{"compound": "hexagonal Sc₃SeS₂", "space_group": "P6₃/mmc, hexagonal", "system": "spin-orbit: if heavy", "method": "r2SCAN", "phonon-limited resistivity at 300 K along the best direction in r2SCAN, with any correction for spin-orbit coupling [μΩ cm]": 55.50, "ratio of the highest to the lowest resistivity by direction in r2SCAN, with any correction for spin-orbit coupling": 1.02, "phonon-limited resistivity at 77 K by Ziman's formula in r2SCAN, with any correction for spin-orbit coupling [μΩ cm]": 8.04, "rise of the phonon-limited resistivity with temperature at 300 K [% per K]": 0.369, "Drude lifetime of the electrons at 300 K in r2SCAN, with any correction for spin-orbit coupling [fs]": 6.0, "plasma energy in r2SCAN, with any correction for spin-orbit coupling [eV]": 3.79}
{"compound": "hexagonal MoAs", "space_group": "P6̄m2, hexagonal", "method": "r2SCAN", "phonon-limited resistivity at 300 K along the best direction in r2SCAN, with any correction for spin-orbit coupling [μΩ cm]": 12.08}
{"compound": "orthorhombic RuMo₅Nb₆", "space_group": "Immm, orthorhombic", "method": "r2SCAN", "phonon-limited resistivity at 300 K along the best direction in r2SCAN, with any correction for spin-orbit coupling [μΩ cm]": 6.76}
{"compound": "orthorhombic GaPd₂Ba", "space_group": "Pmmn, orthorhombic", "method": "r2SCAN", "phonon-limited resistivity at 300 K along the best direction in r2SCAN, with any correction for spin-orbit coupling [μΩ cm]": 10.82}
{"compound": "orthorhombic Be₂Rh", "space_group": "Fddd, orthorhombic", "method": "r2SCAN", "phonon-limited resistivity at 300 K along the best direction in r2SCAN, with any correction for spin-orbit coupling [μΩ cm]": 13.98}
{"compound": "orthorhombic AlTi₃O", "space_group": "Cmcm, orthorhombic", "method": "r2SCAN", "phonon-limited resistivity at 300 K along the best direction in r2SCAN, with any correction for spin-orbit coupling [μΩ cm]": 26.79}
{"compound": "trigonal Ti₃CN₂", "space_group": "P3̄m1, trigonal", "system": "spin-orbit: if heavy", "method": "r2SCAN", "phonon-limited resistivity at 300 K along the best direction in r2SCAN, with any correction for spin-orbit coupling [μΩ cm]": 15.75, "ratio of the highest to the lowest resistivity by direction in r2SCAN, with any correction for spin-orbit coupling": 1.09, "phonon-limited resistivity at 77 K by Ziman's formula in r2SCAN, with any correction for spin-orbit coupling [μΩ cm]": 0.98, "rise of the phonon-limited resistivity with temperature at 300 K in r2SCAN, with any correction for spin-orbit coupling [% per K]": 0.465, "Drude lifetime of the electrons at 300 K in r2SCAN, with any correction for spin-orbit coupling [fs]": 6.7, "plasma energy in r2SCAN, with any correction for spin-orbit coupling [eV]": 6.62}
{"compound": "hexagonal CdPdSm", "space_group": "P6̄2m, hexagonal", "method": "r2SCAN", "phonon-limited resistivity at 300 K along the best direction in r2SCAN, with any correction for spin-orbit coupling [μΩ cm]": 34.92}
{"compound": "orthorhombic NiSc₂P", "space_group": "Amm2, orthorhombic", "method": "r2SCAN", "phonon-limited resistivity at 300 K along the best direction in r2SCAN, with any correction for spin-orbit coupling [μΩ cm]": 26.41}
{"compound": "orthorhombic InRhCa", "space_group": "Pnma, orthorhombic", "method": "r2SCAN", "phonon-limited resistivity at 300 K along the best direction in r2SCAN, with any correction for spin-orbit coupling [μΩ cm]": 15.36}
{"compound": "trigonal Cu₂YLiP₂", "space_group": "P3̄m1, trigonal", "method": "r2SCAN", "phonon-limited resistivity at 300 K along the best direction in r2SCAN, with any correction for spin-orbit coupling [μΩ cm]": 39.70}
{"compound": "monoclinic ZnLaC", "space_group": "C2/m, monoclinic", "method": "r2SCAN", "phonon-limited resistivity at 300 K along the best direction in r2SCAN, with any correction for spin-orbit coupling [μΩ cm]": 55.45}
{"compound": "orthorhombic Y₂LaGe₄", "space_group": "Immm, orthorhombic", "method": "r2SCAN", "phonon-limited resistivity at 300 K along the best direction in r2SCAN, with any correction for spin-orbit coupling [μΩ cm]": 34.86}
{"compound": "orthorhombic In₂CuCa", "space_group": "Cmcm, orthorhombic", "method": "r2SCAN", "phonon-limited resistivity at 300 K along the best direction in r2SCAN, with any correction for spin-orbit coupling [μΩ cm]": 12.56}
{"compound": "orthorhombic AlCu₃", "space_group": "Pmmn, orthorhombic", "method": "r2SCAN", "phonon-limited resistivity at 300 K along the best direction in r2SCAN, with any correction for spin-orbit coupling [μΩ cm]": 3.48}
{"compound": "orthorhombic Rh₂V", "space_group": "Pnma, orthorhombic", "method": "r2SCAN", "phonon-limited resistivity at 300 K along the best direction in r2SCAN, with any correction for spin-orbit coupling [μΩ cm]": 60.49}